alpha-quartz silica (P3₂21, No. 154), Si-site B complexed with Si-site Ge, overall spin moment 1 μB when the defect charge is -2, 0 μB when it is -3, metastable arrangement when it is -2 by DFT-HSE06 (remark: it has rearranged away from the named sites; one charge is never the lowest (negative U); the pair isn't bound at some charges; an unsure charge correction) -> (2-/3-) defect level above the top of the valence band 5.23 eV, (2-/3-) defect level below the bottom of the conduction band 2.59 eV
SiH₃N(CH₃)₂* dissociation to N(CH₃)₂* and SiH₃* on the Si-terminated NiSi₂(111) surface at a precoverage of 15.6 Ni nm⁻², 1.15 nm² of surface per periodic cell by RPBE//rev-vdW-DF2 -> activation energy from the adsorbed reactant 1.14 eV, transition-state energy referenced to the vapour-phase reactant 0.07 eV
hydroxylated bixbyite In₂O₃ (111) surface at a bridging-OH density of 3.4 nm⁻², etch step *In + *OH + HF(g) + H2O(g) → *In-F + H2O(g) + H2O(g) (HF turning OH into H2O, with H2O as the proton's relay), computational cell spanning 1.78 nm² in the surface plane by r²SCAN+rVV10 (remark: not checked against measurements; a higher saddle may lie on the way; includes a rearrangement after desorption; no saddle was found; the barrier from the intact adsorbed state is unknown) -> maximum energy increase from any state to any later state along the reaction path, counting desorption 1.98 eV
reactant complex of the gas-phase abstraction Sc(Me-amd)Cp2 + H → Sc(CH3NC(CH2)NCH3)Cp2 + H2, doublet; Me-amd: N,N'-dimethylacetamidinate by PBE0-D3(BJ)//ωB97X-D3(BJ) (remark: not checked against measurements) -> H − H(separated reactants) at 298 K -0.1 kJ mol⁻¹
monoclinic hafnium oxide (P2₁/c, No. 14), Hf-site Rh, charge 0, spin 1/2, about C1 symmetry, nucleus: Hf with 7 O at 2.04 to 2.22 Å, 3.17 Å from the atom with the most spin by PBEsol on HSE06 geometries (remark: hardly checked against measurements for such a metal; the isotropic part lacks core polarization) -> A_iso(¹⁷⁷Hf) 12.7 MHz, dipolar ¹⁷⁷Hf hyperfine coupling constant T (A∥ = a_iso + 2T) 1.06 MHz
zinc blende GaN with Mg on 16.7% of the cation sites and Ta on 8.33% of the cation sites, stress-free, one quasi-random Ga36Mg8Ta4N48 cell by r²SCAN+rVV10 (remark: not checked against measurements) -> unit-cell dimension a 4.555 Å
gas-phase addition Ta((CH₃)₃CN)(N(CH₃)₂)3 + SiH₂Cl₂ → Ta(SiH₂ClNC(CH₃)₃)(N(CH₃)₂)3Cl by ωB97M-V//ωB97X-D3(BJ) (remark: not checked against measurements) -> enthalpy of the singlet transition state for step 1 of 2 relative to the separated reactants at 298 K -7.4 kJ mol⁻¹
vapor-phase protolysis NiCl₂ + CH₃C(O)OH -> Ni(CH₃C(O)O)Cl + HCl by ωB97X-D3(BJ) -> S(products) − S(reactants) at 298 K and 1 bar -1.4 J/(mol K), reaction zero-point energy change ΔE_ZPE -13.1 kJ mol⁻¹
a shorted capacitor of polar (Pca21) Hf0.5Zr0.5O2 (001) between RuAl(110) electrodes, 8 cation planes thick, ordered alloy, CsCl-type RuAl strained to fit the film, abrupt single-domain model, polarization counted from cubic fluorite, with 1/2 O removed for each outermost cation at its top interface, polarized toward the top interface by r²SCAN+rVV10 (remark: not checked against measurements) -> top-contact Schottky barrier for electrons minus that of the stoichiometric contact -0.04 eV
H-adsorbed Ag(111) (θ = 13.9 H/nm², initially adsorbate-free surface), reaction H(g) → H(surface), simulation cell with a 0.86 nm² cross-section parallel to the surface by r²SCAN+rVV10 (remark: this method missed its lab check) -> average reaction energy from zero to this coverage -2.16 eV
heavily doped β-Ga₂O₃ (C2/m) in which S occupies 1.11% of the O positions (N_S = 6.3×10²⁰ cm⁻³), periodic neutral dopants, site beside 3 Ga (1 of them tetrahedral), r2SCAN lattice of the undoped material, SOC not included by TASK on r²SCAN geometries (remark: not checked against measurements) -> doping-induced shift of the lowest sublevel of the split valence band edge -0.049 eV, spectral weight carried by the lowest component of the split valence band maximum 44 %, Ev(doped) − Ev(undoped) for the second-lowest sublevel of the split edge -0.001 eV, Bloch spectral weight of the second level of the split VBM in order of increasing energy 30 %, doping-induced shift of the third-lowest level into which the valence band edge splits 0.464 eV, spectral weight of the third-lowest component of the split valence band edge 12 %
B substituting for Si at the Σ3 (111)[1-10] symmetric tilt grain boundary in diamond-cubic Si, most stable site, charge 0, one solute atom per 1.16 nm² by DFT-r2SCAN (remark: a carrier is delocalized, so it depends on the cell's size) -> minimum B-Si distance from the solute 2.08 Å, Bader charge of the boron solute -1.31 e, site volume of the B solute from Voronoi tessellation 14.9 Å³